Computed values

GeSi9 (space group R3m) | PBEsol | a-axis lattice constant 3.865 Å | length of lattice vector c 47.28 Å
chromium silicon telluride (space group R-3), sheet, thickness of 2 layers | r2SCAN+rVV10 | electron affinity 4.54 eV
ZrHf3Sr2Ba2O12 (space group P-1) | PBE | formation enthalpy -3.38 eV atom⁻¹
(11-20) Al2GaAs3 surface (space group P3m1), 4.0 Å thick | PBEsol | electron affinity 3.78 eV
Sn2CdMgO6 (space group R3), Ag dopant on a Mg site, site fraction 1/4 | PET-OMat-S (machine-learned potential) | ΔE_sub 6.17 eV
Al2YLaO6 (space group R32), neutral Al vacancy defect, vs. pure elements, 40 atoms/cell | MACE-MPA-0 (machine-learned potential) | formation energy E_f 11.17 eV
H4PF (space group P63mc), O dopant on a F site, site fraction 1/6 | PBEsol | ΔE_sub 1.99 eV
LuYSi2O7 (space group C2), N dopant on an O site (site 3 of 4), 4.76% N substitution | PBE | a-axis lattice constant 6.851 Å | b-axis length 8.943 Å | length of lattice vector c 4.770 Å | mean distance between the dopant and its 2 nearest neighbours 1.713 Å | lattice volume change on a per-atom basis 0.565 %